Simulation summary

With r2SCAN, we obtain for diamond (Fd-3m structure) in which arsenic substitutes for 1.56% of the carbon atoms (2.8×10²¹ impurities per cubic centimeter) (regularly spaced neutral dopants, constrained to the pristine r2SCAN cell) (remark: not checked against measurements) a SOC-induced change in EF − E_CBM (undoped host, rigid-band approximation, same electron concentration) of 0.000 eV.